At the rev-vdW-DF2 level, the band of the C-H stretch of CH3 bonded to N (one mode per cell) at the reacting site after the step SiMe3(NMe2) → SiMe3* + NMe2* on bare α-quartz SiO2(0001) reconstructed with surface Si-O-Si bridges (cell covering 1.4 square nanometres) (remark: not checked against measurements; the product may have lower forms) shows an IIR per cell (E ⊥ surface) of 0.1 km/mol.